binary-encounter-Bethe (BEB) theory on Hartree-Fock orbitals with an ωB97M-V threshold run on gaseous GeMe2Br2, name: dibromodimethylgermane (remark: not checked against measurements) finished: maximum total electron ionization cross section σ_max = 16.8 Å², electron energy at the peak of the ionisation cross section = 65 eV
HSE06 on r²SCAN geometries run on amorphous oxide of In and Zn in the atomic ratio 1:3, O atom (bonded to 4 Zn; 3.62 Å from the defect) at interstitial H (charge +1; as a hydroxyl; nearest metals Zn at 2.4 Å, Zn at 2.5 Å, Zn at 2.5 Å, Zn at 2.5 Å and In at 2.6 Å) (remark: such values missed their lab check; a learned potential made the glass) finished: ¹⁷O NMR quadrupolar coupling parameter C_Q = 3.18 MHz
PBEsol on HSE06 geometries run on cubic BN in No. 216, point defect V_{B}, charge state 0, total spin 3/2, approximate point group Td (-43m) (remark: such values missed their lab check; not corrected for spin contamination; values under 150 MHz may be the supercell's) finished: ZFS parameter D (spin-spin only) = -1 MHz, absolute value of the rhombic ZFS parameter E (spin-spin part) = 0.00 MHz
HSE06 run on monoclinic Ga2O3, point defect K_{Ga}, 4i lattice site, nearest-neighbour shell of 6 O atoms, mean separation 2.00 Å finished: K–O nearest-neighbour bond length for charge 0 = 2.28 Å, K off-site displacement, q = 0 = 0.16 Å, K–O nearest-neighbour bond length for charge -1 = 2.29 Å, K off-site displacement, q = -1 = 0.31 Å, K–O nearest-neighbour bond length for charge -2 = 2.28 Å, K off-site displacement, q = -2 = 0.23 Å
B2GP-PLYP-D3(BJ)//ωB97X-D3(BJ) run on process TiH2F(g) + e⁻ → TiHF(g) + H⁺(g) + 2e⁻ (remark: not checked against measurements) finished: 0 K thermochemical threshold energy = 16.19 eV
RPBE run on the (301)[010] symmetric tilt grain boundary in β-Sn (remark: not checked against measurements; the work of separation may be too high; may depend on the cell's size) finished: work of separation per unit area = 0.54 J/m^2
r2SCAN run on Ta5GeB2 in I4/mcm, r2SCAN structure finished: Fermi velocity averaged over the Fermi surface = 5.02 ×10⁵ m/s
r²SCAN+rVV10 run on bare Ru(0001) surface, bis(2,4-dimethylpentadienyl)ruthenium adsorbed, 1.01 nm² periodic slab model (remark: crowded by its periodic images; the adsorbed molecule has a nearly broken bond) finished: shortest Ru(molecule)–Ru(surface) distance = 2.62 Å, shortest adsorbate–surface C–Ru distance (C of the adsorbate, Ru of the surface) = 2.16 Å, max. Δd/d_0 of the molecule's Ru-C bonds on adsorption = 91 %, sum of the Bader net atomic charges over the adsorbed molecule = -0.93 e
transition-state theory on r²SCAN+rVV10 run on otherwise clean GaN(10-10) surface, reaction CH3* + H* → CH4(g) (recombinative desorption) at two bonded surface atoms (Ga-CH3 and N-H), 1.32 nm² simulation cell (remark: this method missed its lab check on barriers) finished: log k (base 10, s⁻¹), 700 °C = 1.0, log k (base 10, s⁻¹), 900 °C = 3.0, log k (base 10, s⁻¹), 1100 °C = 4.5
a collision-limit estimate on ωB97M(2)//PBE0-D3(BJ) with Lindemann falloff run on the gas-phase reaction Al(N(CH3)2)2(CH3) → Al(N(CH3)2)2 + CH3 (remark: not checked against measurements) finished: log k upper limit (base 10, k in s⁻¹) at 300 °C and 100 Pa N2 = -14.6
r²SCAN-D4//ωB97X-D3(BJ) run on gas-phase electron–MoFCl3 collision process yielding the MoCl3⁺ fragment ion, a neutral F atom and 2 free electrons (remark: not checked against measurements) finished: 0 K thermochemical threshold energy = 13.64 eV
ωB97M-V//ωB97X-D3(BJ) run on gaseous IrCl(CO), name: carbonylchloroiridium finished: proportion of Cl 3p character in the vertically ionised molecular orbital = 50 %, proportion of Ir 5d character in the vertically ionised molecular orbital = 38 %, proportion of O 2p character in the vertically ionised molecular orbital = 6 %, proportion of C 2p character in the vertically ionised molecular orbital = 5 %, RMS radius of the vertically ionized orbital = 1.9 Å